r²SCAN gives Hf3Ge2 (space group P4/mbm) (at 5 GPa) a mean density of states in a window of roughly ±0.2 eV centred on E_F of 0.609 states/eV per atom.